Calculated properties

aluminum antimonide (AlSb) (F-43m), Mg_Al defect, in the growth that favours it most
functional: r²SCAN+rVV10 with HSE06 band edges
formation energy at the VBM for charge state 0: 1.03 eV
formation energy at the VBM for charge state -1: 1.09 eV

LiGeBO4 (I-4), N_O defect
functional: DD-RSH-CAM
remark: further charges may be stable
ε(+3/+2) − Ev: 1.78 eV
Ec − ε(+3/+2): 7.49 eV
ε(+2/+1) − Ev: 2.50 eV
Ec − ε(+2/+1): 6.77 eV
ε(+1/0) − Ev: 2.97 eV
Ec − ε(+1/0): 6.30 eV

(110)-oriented LaMg11Ag surface (C2/m), terminated by Mg over Mg3Ag and, on the other side, terminated by Mg over LaMg4
functional: r²SCAN
average surface formation energy: 0.86 J m-2
mean direction-averaged surface stress (tensile positive): 0.4 N/m

Hf3Ge2 (P4/mbm), (001) surface, ending in 2 Hf over HfGe2
functional: r²SCAN
workfunction: 3.8 eV

Sm2Mn12P7 (P-6), (11-20) surface, ending in P over Mn and, on the other side, ending in Mn over P and 2 Mn
functional: r²SCAN
average surface formation energy: 1.52 J m-2
mean direction-averaged surface stress (tensile positive): 0.1 N/m

K3FeO3 (C2/m), (11-1) surface, ending in K over K2O, from the bulk band edges
functional: HSE
electron affinity (EA): -0.3 eV

NiPt3Si4 (P2_1/m), neutral V_Si defect, site 2e at 0.82 0.25 0.04, Si-rich
functional: r²SCAN
unrelaxed defect formation energy: 0.77 eV
variation of the total magnetic moment: 0.0 μB

(01-12)-oriented MgHgO2 surface (R-3m), terminated by O over MgHg, from the bulk band edges
functional: HSE
IP: 6.8 eV